{"formula": "initially clean Ge(100)-p(2×2) (asymmetric dimers) with 1.6 HF/nm² added", "case": "recoil ejection of GeF from the surface, kick along the outward normal to the group GeF as a whole, which has 3 Ge-Ge bonds to the surface and whose Ge lies 1.68 Å below the highest atom, 1.28 nm² cell at 0 K", "xc": "r2SCAN molecular dynamics", "remark": "this method missed its lab check on differences between elements' cohesive energies; a weaker kick sends it skimming sideways, and might free it in the end; the threshold for a recoil of one of its atoms alone could be quite different", "minimum recoil energy for ejection [eV]": 6.41, "E_th(recoil)/E_removal(frozen atoms)": 1.30}
{"formula": "unpassivated a-HfO2", "case": "recoil ejection of O from the surface, kick along the outward normal to the O atom, which has 3 O-Hf bonds to the surface and lies 1.21 Å below the highest atom, 1.19 nm² cell at 0 K", "xc": "r2SCAN molecular dynamics", "remark": "not checked against measurements; a weaker kick sends it skimming sideways, and might free it in the end; a learned potential made the glass", "minimum recoil energy for ejection [eV]": 10.8, "E_th(recoil)/E_removal(frozen atoms)": 1.12}
{"formula": "initially bare Al(111), then modified (added F: 1.2 per nm²)", "case": "recoil ejection of F from the surface, kick along the outward normal to the F atom, which has 1 F-Al bond to the surface and is outermost, 0.83 nm² cell at 0 K", "xc": "r2SCAN molecular dynamics", "remark": "this method missed its lab check on differences between elements' cohesive energies; the fragment may still share charge with the slab where its flight was stopped", "minimum recoil energy for ejection [eV]": 6.31, "E_th(recoil)/E_removal(frozen atoms)": 1.20}
{"formula": "Cl/Mo(100) at a coverage of 2.5 atoms/nm²", "case": "recoil ejection of Cl from the surface, kick along the outward normal to the Cl atom, which has 2 Cl-Mo bonds to the surface and is outermost, 0.79 nm² cell at 0 K", "xc": "r2SCAN molecular dynamics", "remark": "this method missed its lab check on differences between elements' cohesive energies; the fragment may still share charge with the slab where its flight was stopped", "minimum recoil energy for ejection [eV]": 4.82, "E_th(recoil)/E_removal(frozen atoms)": 1.03}